DFT results

Within HSE06, Rb4HfSe4 (I-42m) (+1.5% biaxial strain in the (001) plane) is found to have a theoretical Eg^dir of 3.042 eV, a strain energy of 1.573 meV per atom and a half-trace of the in-plane stress tensor (compression negative) of 0.338 GPa.
C2F6Zn (P21/c) (at 2 GPa) was studied in HSE06+D3, where its theoretical VBM–CBM gap equals 7.6 eV.
NbVO4 (Pmc21) was studied in r²SCAN-L, where its magnetic moment per atom equals 0.3 μB/atom.
IrRhSi2 (P21/m) was studied in r²SCAN, where its cell volume per atom equals 14 Å³ per atom.
Within r²SCAN, TiWCo3 (Cc) is found to have a formation energy per atom of 0.0 eV atom⁻¹.
C6H8As2 (P21/c) was studied in HSE06+D3(BJ), where its me* equals 0.48 m_e.
Within PBEsol, LiBrI6 (R-3m) is found to have a formation energy per atom of -0.6 eV atom⁻¹.
Within HSE06, Cu2CoGaSe4 (Fmm2) (FM configuration) is found to have a theoretical VBM–CBM gap of 0.0 eV.